Computed values

Formula  System  Theory  Remark  log10 of the frequency factor for reaction of the adsorbed molecule in s⁻¹ at 250 °C  log10(k/s⁻¹) from the adsorbed state at 250 °C
Ru (0001), bare  reaction Hf(OtBu)4 → C16H35HfO4* + H* (by C-H scission; Hf(OtBu)4 = tetrakis(tert-butoxo)hafnium) at a full inhibitor layer of acetylacetone (enol) (bound by Hacac → C5H7O2* + ½ H2; 2.5 per nm²), less one molecule per cell,, 1.57 nm² slab cell, gas phase at 10 Pa  transition-state theory on r2SCAN+rVV10  not checked against measurements; with estimated vibrations  11.4  3.9
amorphous SiO2 with 4.1 OH per nm²  reaction O-H* + Ru(EtCp)(dmpd) → O-Ru(dmpd)* + EtCpH (Ru(EtCp)(dmpd) = (2,4-dimethylpentadienyl)(ethylcyclopentadienyl)ruthenium), 1.45 nm² cell, gas at 10 Pa  transition-state theory on r2SCAN+rVV10  this method missed its lab check on sticking probabilities; an approximate top, which may be no true saddle; one patch of a glass that a learned potential made; the saddle may be that of another motion; the slab has a lower form; with estimated vibrations  12.7  -0.7
amorphous HfO2 with 6.7 OH per nm²  reaction Hf(NEtMe)4 → HfC12H32N4(H)* (in which the surface's O-H bond parts, with what it took from the surface in brackets; Hf(NEtMe)4 = tetrakis(ethylmethylamido)hafnium) at a full inhibitor layer of butylphosphonic acid (bound by BuPO3H2 + OH* → PC4H10O3* + H2O; 3.3 per nm²), 1.19 nm² cell, gas at 10 Pa  transition-state theory on r2SCAN+rVV10  not checked against measurements; an unconfirmed saddle; one patch of a glass that a learned potential made; with estimated vibrations  9.4  -5.0
clean (100) surface of TiN  reaction RuCp2 → C10H9Ru* + H* (by C-H scission, with the H going to the surface's N; RuCp2 = bis(cyclopentadienyl)ruthenium) at a full inhibitor layer of 3-hexyne (bound by hexyne → C6H9* + ½ H2; 2.8 per nm²), less one molecule per cell,, 1.78 nm² slab cell, gas phase at 10 Pa  transition-state theory on r2SCAN+rVV10  not checked against measurements; with estimated vibrations  12.8  0.9
amorphous Al2O3 film surface with an areal OH density of 7.2/nm²  reaction C3H9Si* + H2 → C3H10Si + H* at a full inhibitor layer of (dimethylamino)trimethylsilane (bound by SiMe3(NMe2) + H* → SiC3H9* + C2H7N; 2.7 per nm²), 1.11 nm² slab cell, gas phase at 10 Pa  transition-state theory on r2SCAN+rVV10  this method missed its lab check on layers' densities and losses; one patch of a glass that a learned potential made; the slab has a lower form; with estimated vibrations  10.2  -13.0
(0001) surface of β-Si3N4 with 6.0 OH and 6.0 NH groups per square nanometre  reaction Mo(MeCp)(CO)2(NO) → Mo(MeCp)(CO)(NO)* + CO (Mo(MeCp)(CO)2(NO) = dicarbonyl(methylcyclopentadienyl)(nitrosyl)molybdenum), 1.50 nm² slab cell, gas phase at 10 Pa  transition-state theory on r2SCAN+rVV10  this method missed its lab check on sticking probabilities; a lower path may exist; the slab has a lower form; with estimated vibrations  12.6  -2.7
amorphous TiO2 film surface with an areal OH density of 4.1/nm²  reaction O-H* + Ru(C6H6)(chd) → O-Ru(chd)(C6H6·H)* (Ru(C6H6)(chd) = (benzene)(1,3-cyclohexadiene)ruthenium), 1.46 nm² slab cell, gas phase at 10 Pa  transition-state theory on r2SCAN+rVV10  this method missed its lab check on sticking probabilities; a lower path may exist; one patch of a glass that a learned potential made; with estimated vibrations  11.8  -0.9
amorphous MoO3 with 4.1 OH per nm² (a model of molybdenum's native oxide)  reaction [C6H6N]* + Hf(NMe2)4 → NMe2* + [C6H6N]Hf(NMe2)3 (Hf(NMe2)4 = tetrakis(dimethylamido)hafnium) at a full inhibitor layer of aniline (bound by aniline + OH* → C6H6N* + H2O; 2.7 per nm²), 1.46 nm² cell, gas at 10 Pa  transition-state theory on r2SCAN+rVV10  not checked against measurements; a structure isn't fully relaxed; an inhibitor lifts off the surface, over an unknown barrier; from a constrained structure, not a true saddle; its electronic state is in doubt; one patch of a glass that a learned potential made; with estimated vibrations  13.6  5.4